Simulation summary

Within MACE-MPA-0 (machine-learned potential), Cs4TeSSe4 [Cm, #8] is found to have an average volume per atom of 41.9 Å³/atom.
Within MACE-MPA-0 (machine-learned potential), BaNiSi [Cmce, no. 64] is found to have an average volume per atom of 24.6 Å³/atom.